| compound | symmetry | method | result |
|---|---|---|---|
| SrPtAuBi$_2$ intermetallic | P2$_1$/m, monoclinic | r2SCAN+rVV10 | mean Bader basin volume V$_{Bader}$ of Sr 20.7 Å^3; mean Bader basin volume V$_{Bader}$ of Pt 28.5 Å^3; mean Bader basin volume V$_{Bader}$ of Au 26.4 Å^3; mean Bader basin volume V$_{Bader}$ of Bi 27.7 Å^3 |
| CsB5O8 | P21/c | r2SCAN | mean Bader basin volume V$_{Bader}$ of Cs 35.4 Å^3; mean Bader basin volume V$_{Bader}$ of B 1.5 Å^3; mean Bader basin volume V$_{Bader}$ of O 16.6 Å^3 |
| YMg2GeN | P4/mmm | r2SCAN | mean Bader basin volume V$_{Bader}$ of Y 14.7 Å^3; mean Bader basin volume V$_{Bader}$ of Mg 6.1 Å^3; mean Bader basin volume V$_{Bader}$ of Ge 39.8 Å^3; mean Bader basin volume V$_{Bader}$ of N 18.9 Å^3 |
| Li$_2$AuBi intermetallic | F$\bar{4}$3m, cubic | r2SCAN | mean Bader basin volume V$_{Bader}$ of Li 4.0 Å^3; mean Bader basin volume V$_{Bader}$ of Au 32.8 Å^3; mean Bader basin volume V$_{Bader}$ of Bi 35.8 Å^3 |
| K2PbI4 | Cmmm | r2SCAN+rVV10 | mean Bader basin volume V$_{Bader}$ of K 22.6 Å^3; mean Bader basin volume V$_{Bader}$ of Pb 27.4 Å^3; mean Bader basin volume V$_{Bader}$ of I 56.9 Å^3 |
| Ba1 Mg1 O6 Sr1 Te1 | F$\bar{4}$3m, cubic | r2SCAN | mean Bader basin volume V$_{Bader}$ of Ba 20.5 Å^3; mean Bader basin volume V$_{Bader}$ of Sr 16.5 Å^3; mean Bader basin volume V$_{Bader}$ of Mg 4.6 Å^3; mean Bader basin volume V$_{Bader}$ of Te 8.1 Å^3; mean Bader basin volume V$_{Bader}$ of O 13.3 Å^3 |
| platinum gallium oxide PtGaO$_2$ | R$\bar{3}$m, rhombohedral | r2SCAN | mean Bader basin volume V$_{Bader}$ of Pt 17.6 Å^3; mean Bader basin volume V$_{Bader}$ of Ga 6.7 Å^3; mean Bader basin volume V$_{Bader}$ of O 10.2 Å^3 |
| GeSb6Te10 | R-3m | r2SCAN+rVV10 | mean Bader basin volume V$_{Bader}$ of Ge 20.3 Å^3; mean Bader basin volume V$_{Bader}$ of Sb 25.7 Å^3; mean Bader basin volume V$_{Bader}$ of Te 37.0 Å^3 |
| yttrium silver telluride YAgTe$_2$ | Amm2, orthorhombic | r2SCAN+rVV10 | mean Bader basin volume V$_{Bader}$ of Ag 21.5 Å^3; mean Bader basin volume V$_{Bader}$ of Y 16.6 Å^3; mean Bader basin volume V$_{Bader}$ of Te 36.9 Å^3 |
| indium neptunium iodide InNpI$_6$ | C2, monoclinic | r2SCAN+rVV10 | mean Bader basin volume V$_{Bader}$ of In 17.8 Å^3; mean Bader basin volume V$_{Bader}$ of Np 23.2 Å^3; mean Bader basin volume V$_{Bader}$ of I 49.1 Å^3 |
| Br11 Sb1 | P$\bar{1}$, triclinic | r2SCAN+rVV10 | mean Bader basin volume V$_{Bader}$ of Sb 15.2 Å^3; mean Bader basin volume V$_{Bader}$ of Br 34.5 Å^3 |
| scandium manganese silicide Sc$_2$Mn$_{12}$Si$_7$ | P$\bar{6}$, hexagonal | r2SCAN | mean Bader basin volume V$_{Bader}$ of Sc 11.1 Å^3; mean Bader basin volume V$_{Bader}$ of Mn 12.5 Å^3; mean Bader basin volume V$_{Bader}$ of Si 17.8 Å^3 |
| Pt$_2$Ga$_3$ intermetallic | P$\bar{3}$m1, trigonal | r2SCAN | mean Bader basin volume V$_{Bader}$ of Pt 21.4 Å^3; mean Bader basin volume V$_{Bader}$ of Ga 13.0 Å^3 |
| nickel silicide Ni$_5$Si$_2$ | Cccm, orthorhombic | r2SCAN | mean Bader basin volume V$_{Bader}$ of Ni 11.0 Å^3; mean Bader basin volume V$_{Bader}$ of Si 10.5 Å^3 |
| Mg4NiO4(OH)2 | P-3m1 | r2SCAN+U+rVV10 | mean Bader basin volume V$_{Bader}$ of Mg 4.4 Å^3; mean Bader basin volume V$_{Bader}$ of Ni 8.6 Å^3; mean Bader basin volume V$_{Bader}$ of O 13.7 Å^3; mean Bader basin volume V$_{Bader}$ of H 2.2 Å^3 |
| Ca3Y3Ge4 | Amm2 | r2SCAN | mean Bader basin volume V$_{Bader}$ of Ca 15.4 Å^3; mean Bader basin volume V$_{Bader}$ of Y 23.1 Å^3; mean Bader basin volume V$_{Bader}$ of Ge 34.2 Å^3 |
| titanium tantalum carbide Ti$_3$TaC$_4$ | Cmmm, orthorhombic | r2SCAN | mean Bader basin volume V$_{Bader}$ of Ti 7.8 Å^3; mean Bader basin volume V$_{Bader}$ of Ta 10.4 Å^3; mean Bader basin volume V$_{Bader}$ of C 12.3 Å^3 |
| manganese cobalt indium nitride Mn$_2$CoInN | P4/mmm, tetragonal | r2SCAN | mean Bader basin volume V$_{Bader}$ of Mn 11.3 Å^3; mean Bader basin volume V$_{Bader}$ of Co 12.2 Å^3; mean Bader basin volume V$_{Bader}$ of In 19.6 Å^3; mean Bader basin volume V$_{Bader}$ of N 9.6 Å^3 |
| Ag$_8$InAl$_2$ intermetallic | P$\bar{1}$, triclinic | r2SCAN | mean Bader basin volume V$_{Bader}$ of Ag 19.5 Å^3; mean Bader basin volume V$_{Bader}$ of In 19.2 Å^3; mean Bader basin volume V$_{Bader}$ of Al 10.1 Å^3 |
| YAgGa intermetallic | Imm2, orthorhombic | r2SCAN | mean Bader basin volume V$_{Bader}$ of Y 16.4 Å^3; mean Bader basin volume V$_{Bader}$ of Ag 24.5 Å^3; mean Bader basin volume V$_{Bader}$ of Ga 21.9 Å^3 |
| BaCaLa$_2$Rh intermetallic | P4/mmm, tetragonal | r2SCAN | mean Bader basin volume V$_{Bader}$ of Ba 42.3 Å^3; mean Bader basin volume V$_{Bader}$ of Ca 20.0 Å^3; mean Bader basin volume V$_{Bader}$ of La 43.0 Å^3; mean Bader basin volume V$_{Bader}$ of Rh 44.7 Å^3 |
| Sc$_4$Ni$_2$PdAg intermetallic | R$\bar{3}$m, rhombohedral | r2SCAN | mean Bader basin volume V$_{Bader}$ of Sc 11.2 Å^3; mean Bader basin volume V$_{Bader}$ of Ni 21.7 Å^3; mean Bader basin volume V$_{Bader}$ of Pd 25.3 Å^3; mean Bader basin volume V$_{Bader}$ of Ag 24.9 Å^3 |
| Co$_3$Ni$_3$Pt intermetallic | P6$_3$/m, hexagonal | r2SCAN | mean Bader basin volume V$_{Bader}$ of Co 10.2 Å^3; mean Bader basin volume V$_{Bader}$ of Ni 10.9 Å^3; mean Bader basin volume V$_{Bader}$ of Pt 16.7 Å^3 |
| thallium beryllium manganese telluride TlBeMnTe$_3$ | Cmcm, orthorhombic | r2SCAN+rVV10 | mean Bader basin volume V$_{Bader}$ of Tl 29.5 Å^3; mean Bader basin volume V$_{Bader}$ of Be 3.1 Å^3; mean Bader basin volume V$_{Bader}$ of Mn 13.0 Å^3; mean Bader basin volume V$_{Bader}$ of Te 38.2 Å^3 |